DFT results

Crystal & Space group & Case & Method & Remark & Result \\
\hline
BeCdSSe & P3m1 & - & PBEsol+D3(BJ) & - & direction-averaged hole mass m$_h$ (harmonic mean) 0.345 mₑ \\
TaPd & P4/nmm & (100) facet, 8.2 Å thin film & HSE & doubtful: it includes the strain energy of another functional's geometry & surface energy γ 2.77 J m⁻² \\
Ca2C2At & C2/c & (010) surface, 4.2 Å film & GGA-PBEsol & - & surface energy γ 0.59 J m⁻² \\
L12 PdCu$_3$ & - & $\mathrm{In_{Cu}}$, substitution level 1/24 & r²SCAN+rVV10 & - & average DOS within approximately ±0.4 eV of the Fermi level 0.289 states/eV per atom \\